reaction Ru(CH2CHCHCH2)(PhEt)* → Ru(PhEt)* + CH2CHCHCH2* on Ru(10-11), PhEt: ethylbenzene
functional: rev-vdW-DF2
remark: this method missed its lab check; the barrier may be far too high, as the path may not begin at the reactant's lowest pose; the saddle is mainly another motion than the bond's breaking
intrinsic activation energy of the surface step, from the adsorbed reactant: 0.56 eV
apparent activation energy relative to the gas-phase reactant: -4.48 eV